Simulation summary

Task: estimate the ωB97X-D3(BJ) result for gaseous Zr(NMe2)3(SMe)⁺ (doublet, cation of: tris(dimethylamido)(methanethiolato)zirconium).
Answer: largest N-Zr-S angle 118 degrees